Calculated properties

one Cr atom on a free-standing pristine PtSe2 monolayer with the octahedral 1T structure by RPBE on r2SCAN+rVV10 geometries (remark: not checked against measurements; may not be converged; assumes that the spin changes freely) → barrier to pass through the sheet from its deepest site 1.38 eV
reaction Ru(hfac)2* → Ru(CF3C(O)CC(CF3)O)(hfac)* + H* on Ru(0001), hfac: hexafluoroacetylacetonate by RPBE//rev-vdW-DF2 → activation barrier from the adsorbed reactant 1.09 eV
a free-standing (100) film of 6 cation layers cut from body-centred tetragonal (P42/mnm) AlN, indexed on a 5.3 × 5.3 × 3.1 Å cell, bare by r2SCAN+rVV10 (remark: not checked against measurements) → mean bond length of N bound to 3 cations (at the surface) 1.79 Å, mean Bader charge of N bound to 3 cations (at the surface) -2.35 e, mean bond length of N bound to 4 cations (at the surface) 1.88 Å, mean Bader charge of N bound to 4 cations (at the surface) -2.42 e
clean anatase TiO2(101) with adsorbed GeH4, undissociated, 0.86 molecules/nm² by r2SCAN+rVV10 → shortest bond from adsorbate H to surface Ti 2.30 Å, largest change in Ge-H bond length on adsorption 0.017 Å
N on O's site in amorphous InGaZnO4 of low density (5.53 g/cm³), at an O site originally bonded to Ga at 1.83 Å, Zn at 1.98 Å, In at 2.16 Å, Zn at 2.49 Å, Fermi level at the conduction band minimum, against ½N2 and ½O2 by HISS (remark: a learned potential made the glass; not checked against measurements, and a related check on crystals missed; a single hole may be bound too weakly; one site in one model) → formation energy (charge 0) 4.63 eV
amorphous oxide with a metal composition of In:Ga:Zn = 1:3:2, O atom (neighbours Ga at 1.82 Å (which has 4 O), Ga at 1.87 Å (4 O), In at 2.15 Å (5 O)), sample 7, generated by quenching, no defect introduced by r²SCAN (remark: not checked against measurements; a learned potential made the glass) → initial-state O 1s binding-energy shift (relative to its element's mean in the defect-free film) 0.04 eV
gaseous OsBr2⁺, sextet, cation of: osmium dibromide by PBE0-D3(BJ)//ωB97X-D3(BJ) → electronic energy of the quartet relative to the sextet 0.30 eV
the aqueous cleavage of the Y-O bond of Y(OH)2(H2O)-OSi(OH)3 (a cluster model of a silicate of Y) by HF, 3 further explicit waters, etchant at 1 mol/L, a path on which the metal first binds the new group by ωB97M-V/SMD//B3LYP-D4 (remark: this method missed its lab check; includes the metal's uptake of water; the metal may hold too few waters; forms with a further bridge, which can be much lower, were left out) → Gibbs energy of the reactant complex relative to the separated reactants (25 °C) -77.8 kJ/mol, Gibbs energy of the first transition state relative to the separated reactants (Y-F forms, 25 °C) -51.3 kJ/mol, Gibbs energy of the first intermediate relative to the separated reactants (with the bond whole and a new group other than water on the metal, 25 °C) -98.3 kJ/mol, Gibbs energy of the second transition state relative to the separated reactants (2 H transfers, 25 °C) -66.6 kJ/mol, Gibbs energy of the second intermediate relative to the separated reactants (with the bond whole and a new group other than water on the metal, 25 °C) -69.6 kJ/mol, Gibbs energy of the third transition state relative to the separated reactants (Y-O breaks, 25 °C) -52.2 kJ/mol
amorphous In-Ga oxide (In:Ga = 3:1), O atom (neighbours Ga at 1.91 Å (which has 5 O), Ga at 1.93 Å (5 O), In at 2.13 Å (5 O); 3.03 Å from the defect) at an O vacancy (charge 0; the missing O was bonded to 1 In and 2 Ga; nearest metals Ga at 2.0 Å, In at 2.0 Å, Ga at 2.7 Å, Ga at 3.2 Å and In at 3.5 Å), 1 eV broadening, energy scale calibrated to ZnO's measured peak by LAK with a full core hole on r2SCAN geometries (remark: such values missed their lab check; a learned potential made the glass) → onset of the O K-edge absorption (where the cross-section reaches 0.25 Mb) 531.88 eV, centroid of the O K-edge absorption (over 528 to 548 eV) 538.96 eV, peak energy of the O K-edge absorption (1st of 3 peaks) 533.8 eV, peak energy of the O K-edge absorption (2nd of 3 peaks) 541.1 eV, peak energy of the O K-edge absorption (3rd of 3 peaks) 546.3 eV
unimolecular decomposition ReO2Cl2⁻ → Cl⁻ + ReO2Cl in vacuum by ωB97M-V//ωB97X-D3(BJ) (remark: not checked against measurements) → dissociation energy at 0 K 2.59 eV
amorphous InZnO_x (In/Zn = 1/1), In atom (with a share of the trapped electrons; neighbours O at 2.11, 2.14, 2.26 and 2.46 Å; nearest metal In at 2.83 Å; 1.69 Å from the defect) at an O vacancy holding one H (charge -1; as H on metal; the missing O was bonded to 3 In and 1 Zn; nearest metals In at 1.7 Å, In at 2.3 Å, In at 2.5 Å, In at 2.5 Å and Zn at 3.5 Å) by r²SCAN (remark: such values missed their lab check, which had only other elements; a learned potential made the glass; it may ionize in a larger cell; metals trap two of the electrons, and in HSE06 such forms are almost never as stable as charge +1) → quadrupole coupling C_Q of ¹¹⁵In -147 MHz, field-gradient asymmetry η 0.77
clean W(110), reaction Mo(NMe2)4 → Mo(NMe2)3* + NMe2* (Mo(NMe2)4 = tetrakis(dimethylamido)molybdenum) at a full inhibitor layer of acetic acid (bound by AcOH → C2H3O2* + ½ H2; 7.4 per nm²), at a gas pressure of 10 Pa, in a 1.48 nm² simulation cell by transition-state theory on rev-vdW-DF2//r2SCAN+rVV10 (remark: not checked against measurements; from a constrained structure, not a true saddle; the inhibitors move aside, over an unknown barrier; with estimated vibrations) → log10 of the rate constant of the reaction from the adsorbed state in s⁻¹ (250 °C) -69.1
CsCl-type LaZn [Pm-3m], structure optimized with r2SCAN by HSE06 + Boltzmann transport with a constant mean free path (remark: the same calculation in r2SCAN missed its lab check; the lattice has imaginary phonons at 295 K in one or more functionals) → ordinary weak-field Hall coefficient at 295 K (negative if electron-like) -1.33 ×10⁻¹⁰ m³/C
4H-SiC (P63mc) with Sb on 6.25% of the C sites (3.0×10²¹ cm⁻³), periodic array of neutral dopants, site beside 4 Si (hexagonal), at the undoped r2SCAN lattice, site symmetry 3m, no spin-orbit coupling by HSE06 on r2SCAN geometries (remark: not checked against measurements; another form is close in energy, and other methods may prefer it; the valence band edge is ill-defined) → calculated mean energy of the third-lowest majority-spin impurity band in the gap (above the valence band edge) 1.76 eV, calculated bottom of the third-lowest majority-spin impurity band in the gap (above the valence band edge) 1.58 eV, calculated top of the third-lowest majority-spin impurity band in the gap (above the valence band edge) 2.20 eV, filling of the third-lowest majority-spin impurity band in the gap 89 %, share on Sb of the third-lowest majority-spin impurity band in the gap 22 %, share on Sb's neighbors of the third-lowest majority-spin impurity band in the gap 28 %
gas-phase reaction Ru(dmbd)(CO)2 + Si(NH2)4 → RuH(NHSi(NH2)3)(dmbd)(CO)2, second reactant: a molecular model of an amino group; surface modeled: silicon nitride; dmbd: 2,3-dimethylbutadiene by transition-state theory with Eckart tunneling on ωB97M-V//ωB97X-D3(BJ) (remark: not checked against measurements; the pair has a much lower bound form, so the molecule may stay on the site instead; part of the path wasn't followed, so the barrier may be higher) → log10 of the rate constant in cm³ molecule⁻¹ s⁻¹ (100 °C, high-pressure limit) -25.5, log10 of the rate constant in cm³ molecule⁻¹ s⁻¹ (200 °C, high-pressure limit) -23.5, log10 of the rate constant in cm³ molecule⁻¹ s⁻¹ (300 °C, high-pressure limit) -22.2, log10 of the rate constant in cm³ molecule⁻¹ s⁻¹ (400 °C, high-pressure limit) -21.2
HfO2 [Pca21], interstitial Al by DD-RSH-CAM (remark: a lower state may be missing; a further charge may be stable; this method missed its lab check) → highest stable charge 3 e, lowest stable charge -1 e
NiAl bicrystal (CsCl structure type) with Al atoms replaced by S at its Σ9 (221)[1-10] symmetric tilt boundary, solute coverage 4.06 atoms/nm² by PBEsol + Landauer transport (remark: the same calculation in r2SCAN missed its lab check on pure metals' clean boundaries; a lower structure may exist; the solute changed the boundary's structure; may not be converged) → specific resistance added to the clean boundary's 0.14 fΩ m², specific resistance 1.20 fΩ m², mean electron reflection probability 56.1 %, Landauer conductance per area 0.4666 ×10¹⁵ S/m²
BF3 adsorption on TiN(111) carrying a complete O overlayer in the positions of the next N plane, undissociated, 1.08 molecules/nm² by r2SCAN+rVV10 (remark: not checked against measurements; an idealized termination) → adsorption energy (negative if bound) -0.36 eV
amorphous oxide with a metal composition of In:Ga:Zn = 3:1:2, Zn atom (bonded to 4 O; 1.97 Å from the defect) at an O vacancy (charge +2; the missing O was bonded to 1 In, 1 Ga and 2 Zn; nearest metals Zn at 2.0 Å, Zn at 2.3 Å, In at 2.6 Å, Ga at 2.6 Å and In at 3.3 Å) by r²SCAN (remark: such values missed their lab check; a learned potential made the glass) → quadrupole coupling C_Q of ⁶⁷Zn 14.9 MHz, field-gradient asymmetry η 0.80
Al(CH3)3Br adsorbate on Al-terminated γ-TiAl (110) by rev-vdW-DF2 → net Bader charge on the adsorbate -0.87 e, work function change on adsorption (one adsorbate per 1.37 nm²) 0.46 eV, highest harmonic wavenumber of the adsorbate 3077 cm-1
monoclinic ZrO2(-111) with a bridging hydroxyl coverage of 4.5 OH/nm², reaction O-H* + ZrCp(NMe2)3 → O-Zr(C5H5)(NMe2)2* + HNMe2 (first ligand exchange), in-plane supercell area 1.33 nm² by r2SCAN+rVV10 (remark: the saddle covers only part of the step; the saddle may be that of another motion) → Bader charge of the reacting H atom at the transition state 0.40 e, Bader charge of the reacting Zr atom at the transition state 2.40 e, Bader charge of the reacting N atom at the transition state -1.07 e
clean Cu(111), reaction Si(nBu)(OH)3 → Si(nBu)(OH)2* + OH* (Si(nBu)(OH)3 = butyltrihydroxysilane), in-plane cell area 0.88 nm² by rev-vdW-DF2//r2SCAN+rVV10 (remark: r2SCAN+rVV10 missed its lab check on barriers; crowded by its periodic images) → activation barrier (from the adsorbed state) 1.36 eV
ferroelectric LiNbO3 [R3c], Na on Nb's site by r²SCAN (remark: this charge state isn't settled) → Bader charge of the Na atom (defect charge +4) 0.89 e, Bader charge of the Na atom (defect charge +3) 0.89 e, Bader charge of the Na atom (defect charge +1) 0.87 e, Bader charge of the Na atom (defect charge 0) 0.87 e, Bader charge of the Na atom (defect charge -4) 0.87 e
gas-phase reaction [Sc(OtBu)3]2 → 2 Sc(OtBu)3 by PBE0-D3(BJ) (remark: not checked against measurements) → dissociation enthalpy at 298 K 297.0 kJ/mol, reaction entropy at 298 K and 1 bar 283 J/(mol K)
methylated amorphous SiO2 (a model of SiOCH), with 2.8 Si-CH3 and 1.4 OH per nm², tetrakis(dimethylamido)hafnium adsorbed on a full inhibitor layer of (dimethylamino)trimethylsilane (bound by SiMe3(NMe2) + H* → SiC3H9* + C2H7N; 0.7 per nm²), 1.45 nm² cell by rev-vdW-DF2//r2SCAN+rVV10 (remark: not checked against measurements; one patch of a glass that a learned potential made; the slab may have a lower form) → molecular adsorption energy (negative if bound) -0.77 eV
4H-SiC(0001) with each outermost Si capped by one OH, Al atom (bonded to 3 C, and to O of the surface) of intact adsorbed AlEt3, surface coverage 1.02 nm⁻² by HSE06 ΔSCF on r2SCAN+rVV10 geometries (remark: not checked against measurements; an idealized termination) → core-level Al 2p3/2 binding-energy shift (relative to Al bonded to 3 C in gaseous AlEt3) -1.95 eV
the gas-phase reaction SnH3(NHMe) → SnH4 + HN=CH2 by PBE0-D3(BJ) (remark: not checked against measurements) → reaction enthalpy at 298 K 101.8 kJ/mol, reaction entropy at 298 K and 1 bar 126 J/(mol K)
gas-phase reaction YI3 + NH3 → YI2(NH2) + HI by ωB97M(2)//PBE0-D3(BJ) (remark: not checked against measurements) → reaction enthalpy at 298 K 101.5 kJ/mol
reaction of the OH⁻ anion with Si(OSiH3)2F–OSiH3 (model compound for SiO2) that cleaves the Si–O linkage in water, 3 extra explicit H2O, [etchant] = 1 M, associative pathway by ωB97M-V/SMD//B3LYP-D4 (remark: this method missed its lab check) → gas-phase electronic part of the Gibbs energy barrier at 25 °C 39.3 kJ/mol, continuum solvation part of the Gibbs energy barrier at 25 °C 12.8 kJ/mol, zero-point part of the Gibbs energy barrier at 25 °C -3.0 kJ/mol, thermal enthalpy part of the Gibbs energy barrier at 25 °C -2.1 kJ/mol, entropic (-TΔS) part of the Gibbs energy barrier at 25 °C 3.3 kJ/mol
gaseous GaMe2(hfac), name: (hexafluoroacetylacetonato)dimethylgallium by binary-encounter-Bethe (BEB) theory on Hartree-Fock orbitals with an ωB97M-V threshold (remark: not checked against measurements) → total electron-impact ionization cross section at 70 eV 21.7 Å², total electron-impact ionization cross section at 100 eV 22.8 Å², total electron-impact ionization cross section at 200 eV 20.2 Å², total electron-impact ionization cross section at 500 eV 13.1 Å², total electron-impact ionization cross section at 1000 eV 8.28 Å²
BCl3-adsorbed hydroxylated wurtzite ZnO(0001) slab with 5.6 bridging OH/nm², coverage 0.92 per nm², reacted: split into BCl (on O) and 2 × Cl (on Zn), 2 B-Cl bonds opened by rev-vdW-DF2//r2SCAN+rVV10 (remark: not checked against measurements; the slab has an unscreened polarization field; other products may be lower) → reactive adsorption energy from the gas (negative if exothermic) -4.80 eV
CuAl2 [I4/mcm], freestanding 3.11 nm thick membrane with (110) surface orientation, made, 29-atomic-layer slab with two Al-terminated surfaces, each cleaved 1.35 Å above the underlying Al layer by PBEsol on rescaled r2SCAN geometries (remark: this method missed its lab check on elements' work functions) → work function 4.45 eV